Computed values

At the PBE level, Re (Pm-3n) (no spin) shows a bulk modulus B_0 of 356 GPa. Measurements on Re (P63/mmc) find a bulk modulus of 372 GPa (298 K, isothermal).

According to HSE06, ScLiCs₂I₆ (Fm3̄m) has a theoretical direct gap E_g^dir of 3.26 eV.

At the PBE level, Pt₄YSi₂ (P4₂/mnm) shows a theoretical bandgap energy of 0.00 eV.

According to PBE, ZrNI (P1̄) has an E_form of -1.42 eV per atom.

According to r2SCAN, BePtZr (Pnma) has a bulk modulus B_0 of 169 GPa.

At the r2SCAN+U+rVV10 level, CoLu₆I₁₂ (R3̄) shows an E_form of -1.25 eV per atom.

At the r2SCAN+U level, Na₂Mn₂As₃O₁₁ (P1) (element: Na) shows an average binding energy of interstitial Na of 3.04 eV per atom, an average open-circuit voltage (OCV) for Na insertion of 3.04 V, a volumetric strain ΔV/V_0 due to filling with Na of 8.6 %, a sodium uptake in atoms per formula unit of 1 and a decomposition energy after filling with sodium (negative if stable) of 19 meV/atom.

At the r2SCAN+U+V level, CdMnS2 (P3m1) (element: Mn) shows a mean Hubbard parameter U from r2SCAN linear-response calculations of 5.40 eV and a mean extended Hubbard parameter V for metal–ligand pairs (r2SCAN, linear response) of 0.29 eV.

According to r2SCAN, Ga₂NiZr₆ (P6̄2m) has a total magnetic moment per atom of 0.08 μ_B/atom.

According to r2SCAN, Pd₃Ti₃Si₂As (P6̄2m) has an average volume per atom of 15.1 Å³ per atom.

According to PBE, LuCu4In (F-43m) has an E_form of -0.28 eV per atom.

According to AFQMC on cohesion (with the RPA's size correction), LiCaAs (Pnma) has an AFQMC cohesive energy of 3.31 eV per atom and a relative correlation contribution to the cohesive energy of 38 %.